Simulation summary

hybrid DFT (HSE06) predicts that In2Al2Sb2O7 in P-3m1 has a calculated band gap of 3.60 eV. hybrid DFT (HSE06) gives ThHfTe4I4 in C2 a calculated lowest direct bandgap of 1.35 eV. DFT (r2SCAN) gives hexagonal Ti3CN2 in P6_3/mmc a volumetric mass density of 5.16 g/cm3, an energy above the convex hull of competing phases of 129 meV atom⁻¹, a cohesive energy of the solid of 6.74 eV/atom and a DOS at the Fermi level of 0.32 per eV per atom. r2SCANh gives rhombohedral HoCuSnCl6 in R3 a volumetric mass density of 3.70 g/cm3.